crystal, symmetry, method, result
Cl5 Mn2 Rb1, "Cmcm, orthorhombic", DFT-HSE06, theoretical minimum direct energy gap 5.18 eV
Ac1 Al1 H8 Na2, "P2/m, monoclinic", DFT-r2SCAN, theoretical minimum direct energy gap 1.88 eV; theoretical E_gap with SO coupling 1.89 eV
Na2 Pa2 Pu1 Se6, "C2/m, monoclinic", DFT-HSE06, theoretical minimum direct energy gap 0.42 eV
Cl2 Co1 O3 Sb2, "P1̄, triclinic", DFT-HSE06, theoretical minimum direct energy gap 3.83 eV; theoretical E_gap with SO coupling 3.77 eV
As2 Cl1 Lu5 O10, "C2/m, monoclinic", DFT-HSE06, theoretical minimum direct energy gap 4.22 eV; theoretical E_gap with SO coupling 4.08 eV
Mg1 S4 Y2, "Pnma, orthorhombic", DFT-r2SCAN, theoretical minimum direct energy gap 2.92 eV
K4UO2(CO3)3, C2/c, DFT-r2SCAN, theoretical minimum direct energy gap 2.56 eV; theoretical E_gap with SO coupling 2.37 eV
F6 Ni1 Si1, "P3̄1c, trigonal", DFT-HSE06, theoretical minimum direct energy gap 6.55 eV
C₁₀H₁₄S₂, "C2/c, monoclinic", DFT-HSE06, theoretical minimum direct energy gap 4.18 eV; theoretical E_gap with SO coupling 4.18 eV
Ag2 O6 Sb1 Ta1, "Fm3̄m, cubic", DFT-r2SCAN, theoretical minimum direct energy gap 2.79 eV; theoretical E_gap with SO coupling 2.33 eV
C18H10BF2N3, P-1, DFT-HSE06, theoretical minimum direct energy gap 2.02 eV; theoretical E_gap with SO coupling 2.02 eV
Bi1 Ir1 S1, "P2₁3, cubic", DFT-HSE06, theoretical minimum direct energy gap 1.76 eV; theoretical E_gap with SO coupling 1.21 eV; theoretical min. direct gap (incl. SOC) 1.54 eV
C₁₂H₉Cl₂N₃O₄, "P1̄, triclinic", r2SCAN+rVV10, theoretical minimum direct energy gap 3.20 eV
C₂₃H₂₇N₃O₃S, "P1, triclinic", DFT-HSE06, theoretical minimum direct energy gap 2.06 eV; theoretical E_gap with SO coupling 2.06 eV
UHBr2, P63/mmc, DFT-HSE06, theoretical minimum direct energy gap 2.22 eV
C₁₅H₁₁Cl₂N₃O₂S, "P1̄, triclinic", DFT-HSE06, theoretical minimum direct energy gap 3.74 eV; theoretical E_gap with SO coupling 3.69 eV
Cs4 S7 V2, "C2/m, monoclinic", DFT-HSE06, theoretical minimum direct energy gap 2.05 eV; theoretical E_gap with SO coupling 2.05 eV
Ge1 K2 O4 Zn1, "Pca2₁, orthorhombic", DFT-HSE06, theoretical minimum direct energy gap 4.86 eV; theoretical E_gap with SO coupling 4.82 eV
Br3 In1 K1 Li1, "P2₁/m, monoclinic", DFT-HSE06, theoretical minimum direct energy gap 3.86 eV; theoretical E_gap with SO coupling 3.74 eV
Cs₄CmO₅, "I4, tetragonal", DFT-HSE06, theoretical minimum direct energy gap 0.98 eV
Ce2 O5 Se2 Ti2, "I4/mmm, tetragonal", DFT-HSE06, theoretical minimum direct energy gap 0.34 eV
Co₃(PO₄)₂·H₂O, "P2₁/c, monoclinic", DFT-HSE06, theoretical minimum direct energy gap 4.56 eV
Al2 I8 In1 Rb1, "P3̄, trigonal", r2SCAN+rVV10, theoretical minimum direct energy gap 3.15 eV; theoretical E_gap with SO coupling 2.96 eV
Ni2 O6 Sr1 Te1, "R3, rhombohedral", DFT-HSE06, theoretical minimum direct energy gap 3.60 eV; theoretical E_gap with SO coupling 3.58 eV